LDA predicts that AsSZr (Immm) (remark: doubtful: it includes the strain energy of another functional's geometry) has a formation energy from the elements of -1.37 eV atom⁻¹. r2SCAN+D3(BJ) predicts that IrBiO4 (P21/c) has a formation energy from the elements of -1.03 eV atom⁻¹. HSE06 predicts that Pb2SrCaTe4 (P2/m) has a formation energy from the elements of -1.15 eV atom⁻¹. rVV10 gives a sheet of VSn3SSe7 (Pm) (1 layer) a formation energy from the elements of -0.28 eV atom⁻¹.